Hf3RhCo2Al3 [P-62m] was studied in r2SCAN+rVV10, where its cell volume per atom equals 15.6 Å³/atom.